At the RPBE level, Pt_3 on clean NiAl(110) (adsorbed without reacting with the surface) (remark: the same calculation in r2SCAN+rVV10 missed its lab check) shows a relative energy of the upright or heaped isomer with respect to the flat-lying isomer of 1.62 eV.
According to DFT-PBEsol, Pd_6/β-Si3N4(10-10), NH2 density 4.5 nm⁻², NH density 4.5 nm⁻² (adsorbed without reacting with the surface) (remark: the same calculation in r2SCAN+rVV10 missed its lab check; an atom lies within the surface; a lower flat form between the capping groups may have been missed; the flat form isn't level) has a relative energy of the upright or heaped isomer with respect to the flat-lying isomer of -0.79 eV.
According to r2SCAN+rVV10, a 3-atom Pd cluster on monolayer 1T-SnS2 (unreacted with the surface) (remark: this method missed its lab check; rests on an intact structure that is metastable against reacting with the surface) has a relative energy of the upright or heaped isomer with respect to the flat-lying isomer of 2.92 eV.
According to rev-vdW-DF2, a 2-atom Fe cluster adsorbed on Si(111) whose top Si atoms each carry one CH3 (adsorbed without reacting with the surface) (remark: the same calculation in r2SCAN+rVV10 missed its lab check; an atom lies within the surface; the lowest form lies wholly beneath the top layer; the flat form isn't level) has a relative energy of the upright or heaped isomer with respect to the flat-lying isomer of 1.39 eV.
According to HSE06+D3(BJ)//r2SCAN+rVV10, a cluster of 4 Mn atoms on a MoSe2 monolayer (adsorbed without reacting with the surface) (remark: the same calculation in r2SCAN+rVV10 missed its lab check) has a relative energy of the upright or heaped isomer with respect to the flat-lying isomer of -0.13 eV.
According to RPBE, Sb_5 on clean RuAl(110) (adsorbed without reacting with the surface) (remark: the same calculation in r2SCAN+rVV10 missed its lab check) has a relative energy of the upright or heaped isomer with respect to the flat-lying isomer of 1.56 eV.